Calculated properties

Compound & Space group & Theory & Magnetization M [μ_B/atom] \\
\hline
GaV$_5$C$_2$ & Amm2, No. 38 & DFT (r2SCAN) & 0.00 \\
AgCs$_5$O$_2$Te & P4/mmm, No. 123 & DFT (r2SCAN) & 0.00 \\